{"compound": "a-InGaZnO4 obtained at a quenching rate of 270 K ps⁻¹", "system": "nearest metal to an H on metal at an O vacancy holding one H (charge +1)", "method": "LAK ΔSCF on r2SCAN geometries", "remark": "not checked against measurements; a learned potential made the glass; without the cell's charged background, about 0.2 eV higher per unit of positive charge; some sites include a lasting rearrangement of the glass", "core-level Ga 2p binding-energy shift (relative to its element's mean in the defect-free film, mean over 14 sites where that is Ga) [eV]": 0.03, "core-level Ga 2p binding-energy shift (relative to its element's mean in the defect-free film, lowest of 14 sites where that is Ga) [eV]": -0.79, "core-level Ga 2p binding-energy shift (relative to its element's mean in the defect-free film, highest of 14 sites where that is Ga) [eV]": 0.70, "core-level Ga 2p binding-energy shift (relative to its element's mean in the defect-free film, mean over the 9 sites where it's bonded to 3 O and 1 H) [eV]": -0.08, "core-level Ga 2p binding-energy shift (relative to its element's mean in the defect-free film, mean over the 4 sites where it's bonded to 4 O and 1 H) [eV]": 0.32, "core-level Zn 2p binding-energy shift (relative to its element's mean in the defect-free film, mean over 8 sites where that is Zn) [eV]": 0.23}
{"compound": "wurtzite cadmium monosulfide", "system": "Fe-for-Cd substitution", "method": "DD-RSH-CAM", "remark": "less sure for a partly filled d or f shell; this method missed its lab check", "transition level above valence band (+1/0) [eV]": 1.15, "transition level below conduction band (+1/0) [eV]": 1.66}
{"compound": "amorphous multicomponent oxide with In, Ga and Zn cations in a mole ratio of 1:4:1", "system": "Ga atom (bonded to 4 O at 1.79 to 1.87 Å), defect-free, quenched sample 2", "method": "r2SCAN with semicore states", "remark": "such values missed their lab check; a learned potential made the glass; the sign means little, as η is near 1", "quadrupole coupling C_Q of ⁷¹Ga [MHz]": -15.8}
{"compound": "gaseous Zr(NEt2)2", "system": "name: bis(diethylamido)zirconium", "method": "B2GP-PLYP-D3(BJ)//ωB97X-D3(BJ)", "remark": "not checked against measurements; a ground state's spin is unsure; not a one-electron transition, so may not be a spectrum's first strong band", "vertical ionization energy [eV]": 5.39}
{"compound": "interstitial H near the monoclinic HfO2(001)/amorphous SiO2 interface", "system": "1.6 Å into the amorphous SiO2 from interface 1, bonded to 1 O at charge +1, bonded to 1 Si at charge -1", "method": "HSE06", "remark": "one site in one model; the H stays a proton, with its electrons on the stack's own atoms", "net spin moment (charge state 0) [μB]": 1, "length of the H atom's shortest bond, to O (charge state 0) [Å]": 0.973, "intrinsic atomic orbital (IAO) charge of the H atom (charge state 0) [e]": 0.34, "largest Hirshfeld spin of one atom, on Si (charge state 0) [μB]": 0.56}
{"compound": "Si(100)-(2×1), with one H on each dimer atom", "system": "band of the bend of CH bonded to two C and Ru (mixed with the C-C stretch of CH bonded to two C and Ru; the 4th highest in wavenumber of 6 such; 2 modes per cell) at the reacting site after the step Si-H* + RuCp2 → Si-Ru(C5H5)* + CpH, 1.2 nm² cell", "method": "r2SCAN+rVV10", "remark": "the product may have lower forms", "share of the named motion in the band [%]": 54}
{"compound": "substitutional Mg at a site 3.0 Å below the Mo(100) surface", "method": "BEEF-vdW on rescaled rev-vdW-DF2 geometries", "remark": "the same calculation in rev-vdW-DF2 missed its lab check on pure metals", "substitution energy (Mg taken from solid Mg, Mo returned to solid Mo) [eV]": 0.67}
{"compound": "fluorinated monoclinic ZrO2(-111), with 18.0 F per nm²", "system": "reaction Zr(Me2amd)* + F* + H(Me2amd)(g) → Zr(Me2amd)2* + HF(g) (Me2amd = N,N'-dimethylacetamidinate) at a top Zr atom (originally bonded to already come out onto the surface, 6.4 Å from its site, and has 6 F), in a rebuilt form of the surface, 1.33 nm² cell", "method": "HSE06-D3(BJ)//r2SCAN+rVV10", "remark": "not checked against measurements; includes a rearrangement of the surface; the surface has many rebuilt forms, and lower ones may exist; the surface is metastable, as it has a lower form", "reaction energy of the ligand's uptake [eV]": -0.34}